First-principles data

freestanding (-111)-oriented monoclinic ZrO2 (P21/c) thin film with a thickness of 5 cation layers, each surface carrying 3 added HCl per 44 Å² | r2SCAN+rVV10 (remark: not checked against measurements) | mean bond length of surface oxygen with 4 cation neighbours 2.21 Å | ⟨q_Bader⟩ of surface O_4c -1.35 e | average bond length of surface OH bridging 3 metal atoms 2.25 Å | mean net Bader charge of OH bridging 3 cations at the surface -0.71 e | mean H2O–cation bond distance for surface H2O with 1 cation neighbour 2.19 Å | average q_Bader of surface H2O bound to 1 cation -0.01 e